{"compound": "indium mercury oxide (InHgO)", "space_group": "P4/mmm, No. 123", "method": "MS2", "density of states within about 0.2 eV of the Fermi level [states/eV per atom]": 0.385}
{"compound": "Cu2In2S3Se", "space_group": "C2", "system": "on the lattice of Cu2Ga2S3Se", "method": "PBEsol", "remark": "doubtful: the gap is so narrow that the bands may be inverted", "electron effective mass [m_e]": 0.05}
{"compound": "ZrTi3Si4", "space_group": "Pm", "system": "at 2 GPa", "method": "r2SCAN", "longest distance from Ti to its first shell of neighbours [Å]": 2.836, "change in volume [%]": -1.279}
{"compound": "barium iron hafnium oxide (BaFe2HfO6)", "space_group": "R3, No. 146", "system": "(0001) biaxial strain, ε = -2.4%", "method": "PET-OMat-S+D3(BJ) (machine-learned potential)", "volume [Å³/atom]": 12.2}